Calculated properties

Q: What does PBEsol give for Al2PAs (space group P-4m2) (at 8 GPa) (remark: without LO-TO splitting)?
A: The top optical phonon is 466 cm⁻¹.

Q: What does HSE06 give for Zr2CrAu (space group Fm-3m) (remark: doubtful: a missing or small moment may come from starting with too little spin, or none)?
A: The elastic constant C44 is 40.27 GPa.

Q: What does vdW-DF3-opt1 give for B19 MoRh (space group Pmma)?
A: The density of states within about 0.2 eV of the Fermi level is 0.791 states/eV per atom and the mean Fermi velocity is 5.159 10⁵ m/s.

Task: estimate the Stillinger-Weber (force field) result for CdZn<sub>5</sub>S<sub>4</sub>Te<sub>2</sub> (space group Cm).
Answer: shear modulus (Hill average) 33.29 GPa, Young's modulus (Hill average) 88.22 GPa, Poisson's ratio (Hill average) 0.325, longitudinal speed of sound in a polycrystal 5.165 km/s, transverse speed of sound in a polycrystal 2.629 km/s and elastic Debye temperature 305.6 K

Q: What does PBEsol give for AuNiP (space group P4/nmm)?
A: The lowest optical phonon at the zone centre (negative if imaginary) is 40.10 cm⁻¹.

Task: estimate the PBEsol result for Sc<sub>3</sub>Se<sub>2</sub>Te<sub>2</sub> (space group C2/m).
Answer: energy of formation -1.50 eV per atom

Task: estimate the PBEsol result for ZrTiAs<sub>2</sub> (space group R-3m).
Answer: volume 18.2 Å³ per atom

Task: estimate the r²SCAN+D3(BJ) result for Ba<sub>4</sub>SbTe<sub>2</sub>Br (space group I4/mmm) (remark: doubtful).
Answer: mean electron mass 0.38 electron masses

Task: estimate the LMBJ result for AgZn2AlO4 (space group I-42m).
Answer: mean electron mass 0.39 electron masses

Q: What does r2SCAN give for InAl<sub>2</sub>N<sub>3</sub> (space group P-3m1) (+1.6% uniaxial strain along [11-20])?
A: The volume is 9.8 Å³ per atom.

Task: estimate the HSE06 result for CaWO4 (space group I41/a) (-2% uniaxial strain along [001]).
Answer: computed smallest direct gap 5.821 eV, energy relative to the unstrained cell 1.788 meV/atom and uniaxial stress, positive in tension -2.228 GPa

Task: estimate the HSE03 result for ScAgZn2 (space group Fm-3m) (remark: without LO-TO splitting).
Answer: top optical phonon 242 cm⁻¹